Compound & Space group & System & Theory & Remark & Result \\
\hline
PbSiC & P-3m1, #164 & - & MS1 & - & formation energy 0.8 eV atom⁻¹ \\
YAgZn & P-6m2, #187 & - & HSE06 hybrid DFT & doubtful: it includes the strain energy of another functional's geometry & formation energy -0.3 eV atom⁻¹ \\
Pd$_{3}$Ag & R-3m, #166 & - & N12 & - & atomic volume 15 Å³/atom \\
MgCdZn2S4 & P-42m & - & SevenNet-0 (machine-learned potential) & - & formation energy -0.9 eV atom⁻¹ \\
GaP & P63/mmc & - & HSE06 hybrid DFT & doubtful: it includes the strain energy of another functional's geometry & energy difference ΔE with respect to the zincblende phase 542.4 meV per atom \\
ordered Sn$_{0.5}$Si$_{0.5}$O$_{2}$ & Cmmm, #65 & - & HSE06 hybrid DFT & - & calculated band gap 4.2 eV \\
alpha-GaN & - & +2.4% uniaxial strain along [11-20], other dimensions held & GGA-PBEsol & - & E$_{strain}$ 6.638 meV per atom; uniaxial stress (tension positive) 7.798 GPa \\
Ti$_{3}$RuCd$_{2}$ & P4/mmm, #123 & - & GGA-PBEsol & - & lattice parameter along the a axis 3.052 angstrom; unit-cell parameter c 10.80 angstrom; volumetric mass density 7.751 g/cm^3; average nearest-neighbor distance 2.757 angstrom; average distance from Cd to its 8 nearest neighbors 2.913 angstrom \\
ScRhPtAu & Pmmm & - & r2SCAN meta-GGA & - & formation energy -0.9 eV atom⁻¹ \\
IrPt2 & P-3m1 & - & GGA-PBEsol & - & Debye temperature from elastic wave velocities 313.6 K \\
MgNbRuNi & F-43m, #216 & - & HSEsol & - & calculated band gap 0.0 eV \\
Fr$_{2}$Li$_{3}$I$_{2}$Br$_{3}$ & C2/m, #12 & - & HSE06 hybrid DFT & doubtful: it includes the strain energy of another functional's geometry & ΔH$_{mix}$ relative to Fr$_{2}$Li$_{3}$I$_{5}$ (C2/m) and Fr$_{2}$Li$_{3}$Br$_{5}$ (C2/m) 2.361 meV per atom \\
TiRh$_{5}$ & Cmmm, #65 & - & MACE-MPA-0 (machine-learned potential) & - & Voigt–Reuss–Hill shear modulus 122.2 GPa; polycrystalline Young's modulus (Hill) 314.9 GPa; polycrystalline Poisson's ratio ν (Hill average) 0.288; v$_{L}$ (polycrystal) 6.132 km s⁻¹; transverse sound velocity v$_{t}$ of the polycrystalline aggregate 3.345 km s⁻¹; Debye temperature from elastic wave velocities 458.2 K \\
InB$_{3}$AsBi$_{3}$ & Amm2, #38 & - & MACE-MPA-0 (machine-learned potential) & without LO-TO splitting & highest Γ-point phonon frequency 426 cm^-1 \\
TiTa$_{2}$C$_{3}$ & Immm, #71 & - & TM & - & formation energy -0.8 eV atom⁻¹ \\
EuCuSF & P4/nmm & - & HSE06 hybrid DFT & without LO-TO splitting & highest Γ-point phonon frequency 314 cm^-1 \\